ordered W0.5Mo0.5S2 (space group P-3m1, trigonal), -0.5% biaxial strain in the (0001) plane | PBE+D3(BJ) | lattice parameter a: 3.136 Å | unit-cell edge length c: 24.27 Å | mass per unit volume: 6.555 g/cm^3 | mean NN distance: 2.400 Å | shortest center-to-vertex distance in the W coordination polyhedron: 2.404 Å | longest W–neighbour distance in the first coordination sphere: 2.404 Å
intermetallic CaMg2Bi2 (space group P-3m1, trigonal), +1% uniaxial strain along [1-100], other dimensions held | DFT (r2SCAN) | energy relative to the unstrained structure: 0.691 meV per atom | uniaxial stress (tension positive): 0.754 GPa